DFT results

At the DFT (PBE) level, Cs2O (space group R-3m) shows a computed largest spacing between adjacent energy levels near the Fermi level of 0.537 eV and a computed E_gap (HOMO-LUMO) of 0.537 eV. Experimentally, it has a band gap of 2.0 eV (n-type). According to optB86b-vdW, a (10-10)-oriented surface of Ti2CN (space group R-3m) (5.2 Å thick film) (remark: doubtful: it includes the strain energy of another functional's geometry) has a surface energy γ of 3.90 J/m².